First-principles data

With DFT-r2SCAN, we obtain for Ti2NbRh2Au2 (#139) (remark: the magnetic order is undecided) a net spin moment of 0.0 μ_B/atom. With DFT-HSE06, we obtain for TaO(AsO4) (#85) a net spin moment of 0.0 μ_B/atom. Calculations on K3SiF7 (#127) with DFT-r2SCAN yield a net spin moment of 0.0 μ_B/atom. Calculations on Cs2NaTaTe4 (#2) with r2SCAN+rVV10 yield a net spin moment of 0.0 μ_B/atom. With DFT-r2SCAN, we obtain for PbScAlS4 (#12) a net spin moment of 0.0 μ_B/atom. With r2SCAN+U, we obtain for delafossite YCuO2 (#166) a net spin moment of 0.0 μ_B/atom. With r2SCANh, we obtain for Cu15In8GaAl8S32 (#81) a net spin moment of 0.0 μ_B/atom. With DFT-r2SCAN, we obtain for Fe5Ga2B2 (#64) a net spin moment of 0.0 μ_B/atom. Calculations on Rb2Hf3Te7 (#176) with r2SCAN+rVV10 yield a net spin moment of 0.0 μ_B/atom. Calculations on B7C4N7 (Cc) with DFT-r2SCAN yield a net spin moment of 0.0 μ_B/atom. With DFT-HSE06, we obtain for TaO2(NO3) (Immm) a net spin moment of 0.0 μ_B/atom. With DFT-r2SCAN, we obtain for ScZr3C4 (#221) a net spin moment of 0.0 μ_B/atom. With DFT-r2SCAN, we obtain for Ta2Ru3 (#139) (remark: the magnetic order is undecided) a net spin moment of 0.1 μ_B/atom. Calculations on CdBeSe2 (#33) with DFT-r2SCAN yield a net spin moment of 0.0 μ_B/atom. Calculations on NiAu7In (#149) with DFT-r2SCAN yield a net spin moment of 0.0 μ_B/atom. With r2SCAN+rVV10, we obtain for CuZn2InTe2Se2 (#5) a net spin moment of 0.0 μ_B/atom. Calculations on Na2LiBiO4 (#136) with r2SCAN+rVV10 yield a net spin moment of 0.0 μ_B/atom. Calculations on CsBa2TaNb2O10 (P4/mmm) with DFT-r2SCAN yield a net spin moment of 0.0 μ_B/atom. With DFT-HSE06, we obtain for CuBe2GaS4 (#82) a net spin moment of 0.0 μ_B/atom. With DFT-r2SCAN, we obtain for Pb2HfO4 (#135) a net spin moment of 0.0 μ_B/atom. Calculations on Ba6La3Cu6Ta3O25 (#47) with DFT-r2SCAN yield a net spin moment of 0.0 μ_B/atom. With DFT-r2SCAN, we obtain for ordered MgSe0.5S0.5 (#26) a net spin moment of 0.0 μ_B/atom. Calculations on LiYAlPN4 (I-4) with DFT-r2SCAN yield a net spin moment of 0.0 μ_B/atom. Calculations on pentalithium aluminate (#61) with DFT-r2SCAN yield a net spin moment of 0.0 μ_B/atom.